formula  space group  system  theory  transition level above valence band (0/-1) [eV]  transition level below conduction band (0/-1) [eV]
BeP2  C2/c  O replacing P, site 8f at 0.17 0.06 0.92  DFT-HSE06  0.93  0.62